Computed values

MgS(100)/MgTe2(100) heterostructure
functional: r²SCAN+rVV10 with HSE06 band edges
VBM of the film relative to the substrate: -0.484 eV
CBM of the film relative to the substrate: 1.61 eV

P63mc AlN(10-10) on Pnnm OsSb2(110), fit 3
functional: r²SCAN+rVV10 with HSE06 band edges
VBM of the film relative to the substrate: -1.68 eV
CBM of the film relative to the substrate: 3.08 eV

La2O2Te(101)/SnSe(100) (Pnma) heterostructure
functional: r²SCAN+rVV10 with HSE06 band edges
VBM of the film relative to the substrate: 0.250 eV
CBM of the film relative to the substrate: 1.88 eV

Fm-3m KF(100) on P-4m2 HgCdTe2(100) [zincblende (110)]
functional: r²SCAN+rVV10 with HSE06 band edges
VBM of the film relative to the substrate: -3.99 eV
CBM of the film relative to the substrate: 3.98 eV

CsF(110)/CuInSe2(110) heterostructure
functional: r²SCAN+rVV10 with HSE06 band edges
VBM of the film relative to the substrate: -3.40 eV
CBM of the film relative to the substrate: 3.20 eV

hexagonal GaN(11-20)/Si(110) heterostructure, fit 3
functional: r²SCAN+rVV10 with HSE06 band edges
VBM of the film relative to the substrate: -1.88 eV
CBM of the film relative to the substrate: 0.208 eV
experiment: the interface of GaN with Si: valence band offset = 1.8 eV (in size), conduction band offset = 0.5 eV (in size)

Rb2O(110)/Sr4As2O(001) heterostructure, fit 3
functional: r²SCAN+rVV10 with HSE06 band edges
VBM of the film relative to the substrate: -1.17 eV
CBM of the film relative to the substrate: -0.171 eV

NaCl(100)/La4Ti3O12(10-14) heterostructure
functional: r²SCAN+rVV10 with HSE06 band edges
VBM of the film relative to the substrate: -1.29 eV
CBM of the film relative to the substrate: 0.903 eV